Task: estimate the r²SCAN shifted to the HSE06 gap result for La2AgPtO6 (C2/m).
Answer: refractive index at 589 nm (at 27° from c) 2.22, refractive index at 589 nm (at 11° from b) 2.69 and refractive index at 589 nm (at 55° from a) 2.68

Q: What does r²SCAN+rVV10 shifted to the HSE06 gap give for Sn2In2RbCl7 (Imm2)?
A: The refractive index at 589 nm (along a) is 2.44, the refractive index at 589 nm (along b) is 2.38 and the refractive index at 589 nm (along c) is 2.40.

Q: What does r²SCAN+U shifted to the HSE06 gap give for trimanganese bis(orthophosphate) (P21/c)?
A: The refractive index at 589 nm (at 40° from a) is 1.68, the refractive index at 589 nm (along b) is 1.71 and the refractive index at 589 nm (at 40° from c) is 1.71.

Q: What does r²SCAN shifted to the HSE06 gap give for GaInSrF6 (P312)?
A: The refractive index at 589 nm (across c) is 1.61 and the refractive index at 589 nm (along c) is 1.59.

Task: estimate the r²SCAN+rVV10 shifted to the HSE06 gap result for K2CaMgBi2 (P-4m2).
Answer: refractive index at 589 nm (across c) 3.48 and refractive index at 589 nm (along c) 3.41

Q: What does r²SCAN+rVV10 shifted to the HSE06 gap give for TiHTeI (R3m)?
A: The refractive index at 589 nm (across c) is 5.00 and the refractive index at 589 nm (along c) is 3.79.

Task: estimate the r²SCAN+rVV10 shifted to the HSE06 gap result for Cs2Er2PaS6 (C2/m).
Answer: refractive index at 589 nm (perpendicular to the ab plane) 2.08, refractive index at 589 nm (along a) 2.44 and refractive index at 589 nm (along b) 2.45

Q: What does r²SCAN shifted to the HSE06 gap give for Nb2YO5N (P1)?
A: The refractive index at 589 nm (at 27° from b) is 2.33, the refractive index at 589 nm (at 27° from a) is 2.41 and the refractive index at 589 nm (at 22° from c) is 2.49.

Task: estimate the r²SCAN+rVV10 shifted to the HSE06 gap result for KAsSeS (Cc).
Answer: refractive index at 589 nm (along a) 2.45, refractive index at 589 nm (along b) 2.54 and refractive index at 589 nm (perpendicular to the ab plane) 2.95

Task: estimate the r²SCAN+rVV10 shifted to the HSE06 gap result for C11H14N2OS (P-1).
Answer: refractive index at 589 nm (at 27° from c) 1.74, refractive index at 589 nm (at 34° from b) 1.83 and refractive index at 589 nm (at 55° from a) 1.89

Q: What does r²SCAN+U shifted to the HSE06 gap give for Fe3Na5F14 (P21/c)?
A: The refractive index at 589 nm (along b) is 1.47, the refractive index at 589 nm (along a) is 1.47 and the refractive index at 589 nm (perpendicular to the ab plane) is 1.48.

Task: estimate the r²SCAN shifted to the HSE06 gap result for NdErO2CN2 (P3m1).
Answer: refractive index at 589 nm (across c) 1.88 and refractive index at 589 nm (along c) 2.22

Q: What does r²SCAN shifted to the HSE06 gap give for VPuPaO6 (P-31c)?
A: The refractive index at 589 nm (across c) is 3.23 and the refractive index at 589 nm (along c) is 2.34.

Task: estimate the r²SCAN+U shifted to the HSE06 gap result for K2MnSO4F3 (Pbcn).
Answer: refractive index at 589 nm (along a) 1.57, refractive index at 589 nm (along b) 1.58 and refractive index at 589 nm (along c) 1.53

Task: estimate the r²SCAN shifted to the HSE06 gap result for PuNaO2 (C2/c).
Answer: refractive index at 589 nm (at 21° from a) 2.39, refractive index at 589 nm (at 20° from b) 2.82 and refractive index at 589 nm (at 57° from c) 3.22

Q: What does r²SCAN+rVV10 shifted to the HSE06 gap give for ScYLa2Se6 (P21/c)?
A: The refractive index at 589 nm (at 52° from a) is 2.90, the refractive index at 589 nm (at 19° from c) is 2.91 and the refractive index at 589 nm (along b) is 3.01.

Task: estimate the r²SCAN shifted to the HSE06 gap+SOC result for PbBrF (P4/nmm).
Answer: refractive index at 589 nm (across c) 2.43 and refractive index at 589 nm (along c) 2.18

Task: estimate the r²SCAN+rVV10 shifted to the HSE06 gap result for C4H16Cl2N2O10 (P21/c).
Answer: refractive index at 589 nm (along b) 1.57, refractive index at 589 nm (perpendicular to the ab plane) 1.57 and refractive index at 589 nm (along a) 1.58

Q: What does r²SCAN shifted to the HSE06 gap give for NpPaLiO6 (P-31c)?
A: The refractive index at 589 nm (across c) is 2.29 and the refractive index at 589 nm (along c) is 2.31.

Q: What does r²SCAN shifted to the HSE06 gap give for Cu3Mg3As4O16 (P21/c)?
A: The refractive index at 589 nm (at 10° from a) is 1.74, the refractive index at 589 nm (along b) is 1.80 and the refractive index at 589 nm (at 12° from c) is 1.85.

Task: estimate the r²SCAN+rVV10 shifted to the HSE06 gap result for Tl3Sm2TmSe6 (C2/m).
Answer: refractive index at 589 nm (along b) 2.98, refractive index at 589 nm (along a) 2.98 and refractive index at 589 nm (perpendicular to the ab plane) 3.08

Q: What does r²SCAN shifted to the HSE06 gap give for RhAlCa2O5 (Cmc21)?
A: The refractive index at 589 nm (along a) is 2.24, the refractive index at 589 nm (along b) is 2.10 and the refractive index at 589 nm (along c) is 2.04.

Q: What does r²SCAN shifted to the HSE06 gap give for TiCrAgS4 (I212121)?
A: The refractive index at 589 nm (along a) is 3.22, the refractive index at 589 nm (along b) is 3.12 and the refractive index at 589 nm (along c) is 3.35.

Q: What does r²SCAN shifted to the HSE06 gap give for PaMg2N3 (Immm)?
A: The refractive index at 589 nm (along a) is 2.74, the refractive index at 589 nm (along b) is 2.67 and the refractive index at 589 nm (along c) is 2.55.